DFT results

Within DFT-PBEsol, Ta10Ge5Si (Fmm2, #42) (+1.2% (001) biaxial strain) is found to have a near-Fermi-level density of states (DOS, window half-width ≈ 0.4 eV) of 0.382 states/eV per atom, an energy difference ΔE with respect to the unstrained lattice of 5.433 meV/atom and a mean biaxial stress (tension positive) of 4.521 GPa.